Computed values

[r2SCAN] Y3Zn4In2 (No. 12): ⟨q_Bader⟩(Y) = 1.58 e, ⟨q_Bader⟩(Zn) = -0.69 e, ⟨q_Bader⟩(In) = -1.00 e
[r2SCAN] Sr2PdAg3In4 (No. 115): ⟨q_Bader⟩(Sr) = 1.43 e, ⟨q_Bader⟩(Pd) = -0.84 e, ⟨q_Bader⟩(Ag) = -0.71 e, ⟨q_Bader⟩(In) = 0.02 e
[r2SCAN+rVV10] Bi4In2S9 (P-3c1): ⟨q_Bader⟩(Bi) = 1.41 e, ⟨q_Bader⟩(In) = 1.46 e, ⟨q_Bader⟩(S) = -0.95 e
[r2SCAN+rVV10] KLiNbBr6 (No. 15): ⟨q_Bader⟩(K) = 0.86 e, ⟨q_Bader⟩(Li) = 0.91 e, ⟨q_Bader⟩(Nb) = 1.99 e, ⟨q_Bader⟩(Br) = -0.63 e
[r2SCAN] ordered Mg1.5Zn1.5Ga4 (No. 71): ⟨q_Bader⟩(Mg) = 1.56 e, ⟨q_Bader⟩(Zn) = -0.19 e, ⟨q_Bader⟩(Ga) = -0.51 e
[r2SCAN] ThRu3Si2 (P6/mmm): ⟨q_Bader⟩(Th) = 1.85 e, ⟨q_Bader⟩(Ru) = -0.88 e, ⟨q_Bader⟩(Si) = 0.39 e
[r2SCAN+rVV10] LuSeAt (No. 59): ⟨q_Bader⟩(Lu) = 1.89 e, ⟨q_Bader⟩(Se) = -1.29 e, ⟨q_Bader⟩(At) = -0.60 e
[r2SCAN+rVV10] Ba2SrSnN (No. 123): ⟨q_Bader⟩(Ba) = 1.18 e, ⟨q_Bader⟩(Sr) = 1.36 e, ⟨q_Bader⟩(Sn) = -1.95 e, ⟨q_Bader⟩(N) = -1.78 e
[r2SCAN] Sc4Ni2InGe4 (C2/m): ⟨q_Bader⟩(Sc) = 1.52 e, ⟨q_Bader⟩(Ni) = -0.48 e, ⟨q_Bader⟩(In) = -0.45 e, ⟨q_Bader⟩(Ge) = -1.17 e
[r2SCAN] Ti3Se5 (No. 2): ⟨q_Bader⟩(Ti) = 1.63 e, ⟨q_Bader⟩(Se) = -0.98 e
[r2SCAN] R-phase TiNi (No. 147): ⟨q_Bader⟩(Ti) = 1.29 e, ⟨q_Bader⟩(Ni) = -1.29 e
[r2SCAN+rVV10] Tl2AgCuSe4 (No. 82): ⟨q_Bader⟩(Tl) = 0.72 e, ⟨q_Bader⟩(Ag) = 0.30 e, ⟨q_Bader⟩(Cu) = 0.45 e, ⟨q_Bader⟩(Se) = -0.55 e
[r2SCAN] Ca2Fe2CP2 (No. 12): ⟨q_Bader⟩(Ca) = 1.42 e, ⟨q_Bader⟩(Fe) = 0.43 e, ⟨q_Bader⟩(C) = -1.32 e, ⟨q_Bader⟩(P) = -1.19 e
[r2SCAN+rVV10] Tl2MnCr2Te6 (No. 12): ⟨q_Bader⟩(Tl) = 0.47 e, ⟨q_Bader⟩(Mn) = 0.92 e, ⟨q_Bader⟩(Cr) = 1.01 e, ⟨q_Bader⟩(Te) = -0.65 e
[r2SCAN] Ta3CrAl2C (No. 227): ⟨q_Bader⟩(Ta) = 0.84 e, ⟨q_Bader⟩(Cr) = -1.17 e, ⟨q_Bader⟩(Al) = 0.35 e, ⟨q_Bader⟩(C) = -2.06 e
[r2SCAN+rVV10] GeIr2Se5 (No. 10): ⟨q_Bader⟩(Ge) = 0.86 e, ⟨q_Bader⟩(Ir) = 0.14 e, ⟨q_Bader⟩(Se) = -0.23 e
[r2SCAN] CdCr2Se3S (No. 44): ⟨q_Bader⟩(Cd) = 0.85 e, ⟨q_Bader⟩(Cr) = 1.32 e, ⟨q_Bader⟩(Se) = -0.84 e, ⟨q_Bader⟩(S) = -0.98 e
[r2SCAN] Mg6Ag3Zn (P21/m): ⟨q_Bader⟩(Mg) = 1.44 e, ⟨q_Bader⟩(Ag) = -2.16 e, ⟨q_Bader⟩(Zn) = -2.15 e
[r2SCAN] Rb4P2O7 (P63/mmc): ⟨q_Bader⟩(Rb) = 0.88 e, ⟨q_Bader⟩(P) = 3.86 e, ⟨q_Bader⟩(O) = -1.61 e
[r2SCAN] BaVOF5 (No. 57): ⟨q_Bader⟩(Ba) = 1.78 e, ⟨q_Bader⟩(V) = 2.47 e, ⟨q_Bader⟩(O) = -0.69 e, ⟨q_Bader⟩(F) = -0.71 e
[r2SCAN+rVV10] Tl3CeCl7 (Cm): ⟨q_Bader⟩(Tl) = 0.77 e, ⟨q_Bader⟩(Ce) = 2.21 e, ⟨q_Bader⟩(Cl) = -0.65 e
[r2SCAN] Mn3FeAs2 (No. 72): ⟨q_Bader⟩(Mn) = 0.72 e, ⟨q_Bader⟩(Fe) = 0.25 e, ⟨q_Bader⟩(As) = -1.21 e
[r2SCAN] Nb2N (Pnnm): ⟨q_Bader⟩(Nb) = 0.88 e, ⟨q_Bader⟩(N) = -1.76 e
[r2SCAN+rVV10] RbAlBr4 (No. 62): ⟨q_Bader⟩(Rb) = 0.88 e, ⟨q_Bader⟩(Al) = 2.37 e, ⟨q_Bader⟩(Br) = -0.81 e